crystal, space group, system, functional, remark, "change in work of separation per Y solute atom vs. the undoped crystal, without surface relaxation [eV]", σ_max of the rigid traction–separation curve [GPa], "peak traction change Δσ_max/σ_max,0 relative to the pure crystal [%]"
AlN (aluminum nitride), P63mc, "cleavage along a (10-10) plane doped with Y at Al sites, B4 structure, planar density of yttrium atoms 1.62/nm², equivalent to 1 in 4 primitive cells of the plane, zero net cell charge, atomic layers 1.79 Å apart at the cleavage plane, each half ending in Al and N", r2SCAN meta-GGA, not checked against measurements, -1.39, 41.5, -6.7